r2SCAN meta-GGA run on Mg15ZnGa8P8N32 (P1), (100) facet finished: surface energy = 1.48 J/m2
r2SCAN meta-GGA run on Ba2CoO4 (Pnma), (010) surface finished: surface energy = 0.69 J/m2
r2SCAN meta-GGA run on Hf2ZrSi2 (P4/mbm), (201) surface finished: surface energy = 2.04 J/m2
r2SCAN+rVV10 run on Si24TeSe47 (P1), (-211) facet finished: surface energy = 0.14 J/m2
r2SCAN+rVV10 run on Sc2GeN (P6_3/mmc), (20-21) facet finished: surface energy = 1.62 J/m2
r2SCAN meta-GGA run on Ti10O13 (C2/m), (205) facet finished: surface energy = 1.05 J/m2
r2SCAN meta-GGA run on Cu2HgSnSe3S (Cm), (001) facet finished: surface energy = 0.29 J/m2
r2SCAN meta-GGA run on Ta11Pt4 (P42/mnm), (201) surface finished: surface energy = 2.90 J/m2
r2SCAN+rVV10 run on Pd3Se4 (Fd-3m), (100) facet finished: surface energy = 0.76 J/m2
r2SCAN meta-GGA run on Ge3N4 (P31c), (10-11) surface (remark: may be polar) finished: surface energy = 2.23 J/m2
r2SCAN meta-GGA run on NdNi4Ga6 (P-6m2), (10-11) facet, without spin polarization finished: surface energy = 1.45 J/m2
DFT (PBEsol) run on MgAlSi (Pnma), (112) facet finished: surface energy = 0.82 J/m2
r2SCAN meta-GGA run on AgAl16Ti7O40 (Fmm2), (111) facet finished: surface energy = 1.54 J/m2
r2SCAN meta-GGA run on Cu8MnAl7O16 (C2/m), (100) facet finished: surface energy = 0.93 J/m2
r2SCAN meta-GGA run on ReOs3 (P6_3/mmc), (20-21) facet finished: surface energy = 3.81 J/m2
r2SCAN meta-GGA run on BaZn2P2 (P-3m1), (01-11) facet finished: surface energy = 0.37 J/m2
r2SCAN meta-GGA run on Ba3Sn2 (R-3), (10-11) surface finished: surface energy = 0.48 J/m2
optB86b-vdW run on HfTaSe (P4/nmm), (001) surface finished: surface energy = 0.29 J/m2
r2SCAN meta-GGA run on Ti8NiZn3 (P4/mmm), (001) facet, without spin polarization finished: surface energy = 1.76 J/m2
r2SCAN meta-GGA run on Cu3Sn (P6_3/mmc), (10-10) facet finished: surface energy = 0.93 J/m2
r2SCAN+rVV10 run on CaPtGa4 (Cmcm), (010) facet finished: surface energy = 1.23 J/m2
r2SCAN+rVV10 run on Ba2SnTe3 (C2/c), (201) facet finished: surface energy = 0.39 J/m2
r2SCAN meta-GGA run on Sr5Nb4O15 (P-3c1), (0001) facet finished: surface energy = 0.78 J/m2
DFT-LDA run on Ni3B (Pnma), (021) facet, without spin polarization finished: surface energy = 2.91 J/m2
r2SCAN meta-GGA run on pyrite-type PdSb2, (100) facet finished: surface energy = 0.61 J/m2
r2SCAN meta-GGA run on Ag2Zn(CO3)2 (R-3), (01-18) facet finished: surface energy = 0.38 J/m2
r2SCAN meta-GGA run on ZnGa2SnP4 (I-42m), (211) surface finished: surface energy = 0.95 J/m2
r2SCAN meta-GGA run on ScRh2Cd (Fm-3m), (210) facet finished: surface energy = 1.77 J/m2
r2SCAN+rVV10 run on ThTcGe2 (Pnma), (101) facet finished: surface energy = 1.42 J/m2
r2SCAN meta-GGA run on HfNb2C3 (P-3m1), (10-12) facet finished: surface energy = 1.66 J/m2
r2SCAN meta-GGA run on HfNiAl (P-62m), (0001) facet, without spin polarization finished: surface energy = 2.29 J/m2
r2SCAN meta-GGA run on Sr3Fe3TaSi2O14 (P321), (20-21) facet (remark: may be polar) finished: surface energy = 1.15 J/m2